quartz (silicon dioxide) (P3_221), P–C complex (P_Si–C_Si), charge 0, spin 1/2, about C1 symmetry, nucleus: O with 1 C at 1.35 Å and 1 Si at 1.62 Å, 1.35 Å from the atom with the most spin
functional: PBEsol on HSE06 geometries
remark: this charge is never the stable one
¹⁷O A_iso: -16.7 MHz
A_dip(¹⁷O) (A∥ = A_iso + 2A_dip): -16.1 MHz
nuclear quadrupole coupling constant of ¹⁷O: -8.96 MHz
N↑ − N↓ in the atom's Voronoi cell: 0.094 electrons

a-InGaZnO4 at a low density of 5.53 g/cm³, O atom (bonded to 1 In, 1 Ga and 1 Zn; 2.72 Å from the defect) at an O vacancy holding one H (charge +1; as H on metal; the missing O was bonded to 1 Ga and 2 Zn; nearest metals Zn at 2.1 Å, Ga at 2.2 Å, Zn at 2.5 Å, Zn at 3.3 Å and Ga at 3.8 Å)
functional: DFT (r2SCAN)
remark: not checked against measurements; a learned potential made the glass; includes a lasting rearrangement of the glass; without the cell's charged background, about 0.2 eV higher per unit of positive charge; with the core hole its sign may differ
initial-state O 1s core-level binding energy shift relative to the O average in the defect-free film: -0.58 eV
ΔEB(O 1s, initial state) with respect to the same site in the defect-free cell: -0.11 eV